Computed values

β-ZrSi (Cmcm), -1.2% uniaxial strain along [010] / HISS / DOS near E$_{F}$ (about ±0.2 eV): 0.204 states/eV per atom / total energy per atom referenced to zero strain: 2.804 meV per atom / applied uniaxial stress (σ > 0 for tension): -4.365 GPa
TiNiAgAl (F-43m, no. 216), under 8 GPa / LDA (VWN) / DOS near E$_{F}$ (about ±0.2 eV): 0.543 states/eV per atom / avg. Fermi velocity v$_{F}$: 3.334 10⁵ m/s
CrC$_{2}$ (P6/mmm, no. 191), using the CrB$_{2}$ cell parameters / HISS / DOS near E$_{F}$ (about ±0.2 eV): 0.277 states/eV per atom / spin polarisation in the vicinity of the Fermi level: -7.23 % / highest spin moment of any atom: 3.499 μB
Hf$_{2}$ZrS$_{4}$Te$_{2}$ (P3m1, no. 156) / r2SCAN meta-GGA / DOS near E$_{F}$ (about ±0.2 eV): 0.180 states/eV per atom
barium cuprate (BaCuO$_{2}$) (Cmcm, no. 63) / MGGAC / DOS near E$_{F}$ (about ±0.2 eV): 0.169 states/eV per atom
Ta$_{4}$SnC$_{2}$P (P-6m2, no. 187) / DFT (PBEsol) / DOS near E$_{F}$ (about ±0.2 eV): 0.389 states/eV per atom / polycrystalline shear modulus in the Voigt-Reuss-Hill approximation: 104.6 GPa / polycrystalline Young's modulus (Hill): 269.6 GPa / C$_{11}$: 329.6 GPa / C$_{12}$: 114.8 GPa / C$_{13}$: 176.7 GPa
Cu$_{2}$Zn$_{3}$O$_{5}$ (R3m, no. 160) / HSE06 hybrid DFT / DOS near E$_{F}$ (about ±0.2 eV): 0.281 states/eV per atom
Co$_{2}$NiAl (P4/mmm, no. 123) / r2SCAN meta-GGA / DOS near E$_{F}$ (about ±0.2 eV): 0.648 states/eV per atom / avg. Fermi velocity v$_{F}$: 2.561 10⁵ m/s / spin polarisation in the vicinity of the Fermi level: -63.73 % / highest spin moment of any atom: 1.686 μB
TiAu$_{2}$ (I4/mmm, no. 139) / r2SCAN meta-GGA / DOS near E$_{F}$ (about ±0.2 eV): 0.454 states/eV per atom / avg. Fermi velocity v$_{F}$: 3.345 10⁵ m/s / spin polarisation in the vicinity of the Fermi level: 44.19 % / highest spin moment of any atom: 0.484 μB
GaAlNAs (R3m, no. 160), sheared by +1.2% between the [0001] and [11-20] axes / HSE06 hybrid DFT / DOS near E$_{F}$ (about ±0.2 eV): 0.112 states/eV per atom
ScAgCuCd (F-43m, no. 216), using the ScAgCuIn cell parameters / BEEF-vdW / DOS near E$_{F}$ (about ±0.2 eV): 0.722 states/eV per atom / avg. Fermi velocity v$_{F}$: 4.600 10⁵ m/s
Zn$_{3}$PdAg (C2/c, no. 15), using the Ni$_{3}$PdAg cell parameters / BLYP / DOS near E$_{F}$ (about ±0.2 eV): 0.270 states/eV per atom